Computed values

YInZn<sub>2</sub>Si<sub>2</sub>N<sub>6</sub> (space group P1) by r2SCAN meta-GGA => energy relative to the composition-weighted average of YZnSiN<sub>3</sub> and InZnSiN<sub>3</sub> in their Cc forms 3.073 meV atom⁻¹